{"formula": "dimerized Si(100) (2×1) with a single H chemisorbed on every dimer atom", "case": "one impact of a neutral 50 eV Ar atom, perpendicular impact 0.1 Å from the middle of the biggest gap between the top atoms, trajectory 1.91 Å from Si 1.2 Å under the top and 0.15 Å from Si 2.5 Å under the top, substrate T = 0 K", "xc": "r2SCAN molecular dynamics", "remark": "the slab is thin for this impact; one trajectory, not a mean", "kinetic energy of the atoms remaining in or on the target in the last MD frame (541 fs) [eV]": 2.72, "ΔE_pot at end of run (541 fs) [eV]": 13.18, "energy transferred to the surrounding solid, modelled by damping, over the full 541 fs trajectory [eV]": 10.86}